{"formula": "aqueous [Hf(C3H6NO3)(OH)3(H2O)]", "case": "octahedral, singlet, ligand bound by 1 alcohol O and 1 carboxyl O, protonated at amine N; ligand, in any protonation state: L-serinate", "xc": "B3LYP-D4/C-PCM with 12 explicit outer waters", "average Hf–O_alc distance [Å]": 2.077, "mean Hf–O_carboxyl distance [Å]": 2.196, "mean Hf–O(hydroxido) bond length [Å]": 2.052, "average Hf–OH₂ bond length [Å]": 2.295, "count of donated hydrogen bonds to outer-sphere water": 5, "number of H-bonds accepted from outer-shell waters": 6}